## Sr3Zr4Sn(AsO4)8(10-1) (space group Cm)
r2SCAN results
specific surface energy: 0.53 J m-2

## InSbSe3(0001) (space group R3m)
r²SCAN+rVV10 results
specific surface energy: 0.17 J m-2